Computed values

Within r2SCAN, LiSrInN2 (No. 10) is found to have a formation energy of -0.51 eV per atom.